DFT results

Sr6MgHf(BO3)6 [R-3] was studied in hybrid DFT (HSE06), where its cell volume per atom equals 12.2 Å³ per atom.

The (100) surface of Ba2ScInSnO3 [P4/nmm] was studied in DFT (r2SCAN), where its work function Φ equals 2.74 eV.

Within r2SCAN+rVV10, trigonal Zr3B4Bi2 [P-3m1] is found to have a net spin moment of 0.00 μB per atom.

hexagonal WPN [P-6m2] was studied in hybrid DFT (HSE06), where its calculated band gap Eg equals 0.00 eV.

Within r2SCAN+rVV10, orthorhombic Cs2Cu3InTe4 [Ibam] is found to have a calculated density of 6.02 g/cm3, a decomposition energy ΔEd (compound minus competing phases) of 49 meV per atom and an E_coh per atom of 3.24 eV per atom.

Within r2SCAN+rVV10, Cs2NaTaTe4 [P42/nnm] is found to have a net spin moment of 0.00 μB per atom.

Within r2SCAN+rVV10, rhombohedral AlGeSe [R-3m] is found to have a calculated density of 4.08 g/cm3, a decomposition energy ΔEd (compound minus competing phases) of 13 meV per atom and an E_coh per atom of 4.08 eV per atom.

monoclinic Mn5AlB6 [P21/m] was studied in DFT (r2SCAN), where its enthalpy of formation equals -0.36 eV per atom.

monoclinic PrPaO4 [C2/m] was studied in DFT (r2SCAN) (remark: 4f moments left out), where its net spin moment equals 0.00 μB per atom.

monoclinic Cu2HfI6 [P21/c] was studied in DFT (r2SCAN), where its r2SCAN high-frequency relative permittivity equals 4.95.

MoPt2-type VPt2(031) was studied in RPBE, where its C adsorption energy (RPBE) equals 2.05 eV.

orthorhombic MgTi3Fe2Zn [Cmmm] was studied in DFT (r2SCAN), where its enthalpy of formation equals -0.12 eV per atom.

cubic Tb2MgS4(210) [Fd-3m] was studied in DFT (r2SCAN), where its surface energy σ equals 0.79 J m-2.

orthorhombic Zn2AsBr [Pna21] was studied in r2SCAN+rVV10, where its compression modulus equals 43 GPa.

When ZnTiO3 (R-3) is measured, the band gap is 3.1 eV and the density is 5.12 g/cm³ (298 K). Within hybrid DFT (HSE06), monoclinic ZnTiO3 (zinc metatitanate) [C2/m] is found to have a calculated minimum direct band gap of 3.41 eV, a calculated density of 4.83 g/cm3 and a decomposition energy ΔEd (compound minus competing phases) of 64 meV per atom.

Within DFT (r2SCAN), KTeOF5 [P4/nmm] is found to have an enthalpy of formation of -2.20 eV per atom.

Within DFT (r2SCAN), monoclinic Lu6ThPdGe2Si10 [Pm] is found to have a compression modulus of 98 GPa.

Within hybrid DFT (HSE06), Mg4Ti3O10 [P1] is found to have a net spin moment of 0.00 μB per atom.

orthorhombic Ba4As2Te [Pnma] was studied in hybrid DFT (HSE06), where its calculated minimum direct band gap equals 1.69 eV and its calculated electronic band gap Eg with SOC included equals 1.68 eV.

The neutral oxygen vacancy (V_{O}) in tetragonal barium dioxide was studied in r2SCAN+rVV10, where its change in net magnetic moment per vacancy equals 0.00 μB.

cubic La3Y2Al3O12 [Ia-3d] was studied in DFT (PBEsol), where its calculated density equals 5.35 g/cm3 and its decomposition energy ΔEd (compound minus competing phases) equals 64 meV per atom.

Rb4Hf2B7N7F12 [P3] was studied in r2SCAN+rVV10 (remark: no self-trapped carrier was found), where its self-trapped hole (STH) binding energy equals 0.00 eV.

tetragonal Ti5IrO12 [I41md] was studied in r2SCAN+U, where its cell volume per atom equals 10.5 Å³ per atom.

Within a search for surface states (r2SCAN), monoclinic CaMg2AsP [P21/c] is found to have a calculated energy depth to which empty surface states extend into the bandgap of 0.00 eV, a calculated intrusion of filled surface bands into the bulk gap of 0.00 eV and a calculated energy range of the band gap covered by surface states of 0.00 eV.